Q: What does r²SCAN+D3(BJ) give for a V_{Ge}^0 center in chalcopyrite GeMgP2 (32-atom cell, from the pure elements) (remark: doubtful: it includes the strain energy of another functional's geometry)?
A: The ΔEf is 3.6 eV.

Task: estimate the PBE result for a V_{Sc}^0 center (site 1 of 3) in B-type O3Sc2 (30-atom cell, O-rich).
Answer: ΔEf 3.9 eV

Task: estimate the PBEsol result for a H_{i}^0 center in C2Hf3N (Immm, no. 71) (30-atom cell, from the pure elements).
Answer: ΔEf 1.2 eV

Q: What does MACE-MPA-0 (machine-learned potential) give for a V_{Ru}^0 center in RuNiAl3 intermetallic (I4mm, no. 107) (25-atom cell, from the pure elements)?
A: The ΔEf is 2.0 eV.